Calculations on Pb$_{5}$S$_{2}$Se$_{3}$ (R3m) with r2SCAN (remark: without LO-TO splitting) yield a top zone-centre optical mode of 252 cm-1.

Calculations on Sc6AlN7 (Immm) with r2SCAN (remark: without LO-TO splitting) yield a top zone-centre optical mode of 715 cm-1.